First-principles data

Task: estimate the PBEsol result for Fe7Al8 in C2221.
Answer: shear modulus 66 GPa and Young's modulus 171 GPa